DFT results

## monoclinic GeLa₄PTe₂ (P2/m, #10)
r2SCAN meta-GGA results
mean bond length at the La site for 6-fold coordination: 3.177 Å

## triclinic La₅Mo₂O₁₂Y (P1, #1)
r2SCAN meta-GGA results
remark: not the ground state
mean bond length at the La site for 6-fold coordination: 2.432 Å

## orthorhombic In₂LaS₆Y (Pmn2₁, #31)
r2SCAN meta-GGA results
mean bond length at the La site for 6-fold coordination: 2.954 Å

## monoclinic LaSbSeY (P2/m, #10)
r2SCAN meta-GGA results
mean bond length at the La site for 6-fold coordination: 3.092 Å
mean bond length at the Y site for 6-fold coordination: 3.091 Å

## La2AlIn3Te6 (Cm)
DFT (PBEsol) results
mean bond length at the La site for 6-fold coordination: 3.208 Å
mean bond length at the Al site for 6-fold coordination: 2.854 Å

## LaY2Tl3Se6 (C2/m)
r2SCAN meta-GGA results
mean bond length at the La site for 6-fold coordination: 3.006 Å
mean bond length at the Y site for 6-fold coordination: 2.892 Å

## monoclinic Ca₄LaSe₆Y (C2/m, #12)
r2SCAN meta-GGA results
mean bond length at the La site for 6-fold coordination: 3.033 Å
mean bond length at the Y site for 6-fold coordination: 2.935 Å

## monoclinic Bi₆La₂LuY₃ (C2/m, #12)
r2SCAN meta-GGA results
mean bond length at the La site for 6-fold coordination: 3.273 Å
mean bond length at the Lu site for 6-fold coordination: 3.173 Å

## monoclinic Bi₂La₃PSbY (Pm, #6)
r2SCAN meta-GGA results
mean bond length at the La site for 6-fold coordination: 3.222 Å
mean bond length at the Y site for 6-fold coordination: 3.146 Å